Compound  Method  Remark  Reaction energy at infinite separation of the adsorbed species [eV]
reaction AlH(Cp)* → AlH* + (Cp)* on Al-terminated D023-ZrAl3(110)  r2SCAN+rVV10//rev-vdW-DF2  this method puts whole depositions too far uphill  0.18